triclinic C18H14N2O4 [P-1]; r2SCAN+rVV10; bulk/shear modulus ratio: 2.14; longitudinal wave speed cL: 4.42 km/s; transverse wave speed cT: 2.37 km/s; mean acoustic wave velocity: 2.65 km/s; T_Debye: 378 K; κ_min: 1.2 W/(m·K)